Simulation summary

formula & space group & case & method & result \\
\hline
CoTe & P63/mmc & (11-20) surface, 7.9 Å film & PBE & specific surface energy 0.54 J m-2 \\
GeSiO₄ & Cmmm, no. 65 & (100)-oriented surface, d_slab = 12.3 Å & PBE+D3 & CBM depth below vacuum 5.73 eV \\
calcite CaCO3 & R-3c & neutral Li interstitial, 40-atom cell & LDA & calculated largest spacing between adjacent energy levels near the Fermi level 2.840 eV; calculated occupied-unoccupied gap 0.845 eV \\
Fe & - & (001)-oriented slab, around 13 angstroms thick, outermost iron swapped out for molybdenum & PBEsol & vacuum work function 4.77 eV \\
NbTaP₂ & Pc, no. 7 & - & PBEsol & mean nearest-neighbour (NN) distance of niobium for a coordination number of 6 2.520 Å; mean nearest-neighbour (NN) distance of tantalum for a coordination number of 6 2.519 Å \\
NiFeB₂ & - & (010)-oriented slab, around 9 Å in thickness, indices relative to the ordered structure's axes, outermost Fe exchanged for Co & PBE & density of states within about 0.2 eV of the Fermi energy 0.488 states/eV per atom \\
Nb₂CN & P3̄m1, no. 164 & +2% biaxial strain in the (0001) plane & PBEsol & cell parameter a 3.073 Å; length of lattice vector c 5.365 Å \\
Sb₄Se₃Te₃ & - & S_Te defect (site 3 of 3) in a sheet, substituted fraction x = 1/6 & r2SCAN & energy of substitution -0.08 eV \\